formula  space group  system  functional  result
Nb<sub>3</sub>N  No. 62  -  r2SCAN+SOC  volume 15.1 Å³/atom
Mg2LaNbN4  Pmn21  Ba substituting for La, 1 in 4  PBEsol  lattice constant a 7.481 Å; lattice constant b 5.860 Å; lattice constant c 5.468 Å; mean distance from the doped site to its 4 nearest neighbours 2.617 Å; change in volume per atom 1.028 %